Calculated properties

With r2SCAN+rVV10 with HSE06 band edges, we obtain for B-type pentoxide-type Ta<sub>2</sub>O<sub>5</sub> (110) covered by Ni (111) an n-type Schottky barrier of 1.75 eV.

With r2SCAN+rVV10 with HSE06 band edges, we obtain for Ca<sub>2</sub>PI (0001) (R-3m) with a CoGa<sub>3</sub> (111) (P4<sub>2</sub>/mnm) overlayer (remark: this method failed a lab check: a barrier's change between two metals on one substrate) an n-type Schottky barrier of 1.64 eV and a p-type Schottky barrier of 0.684 eV.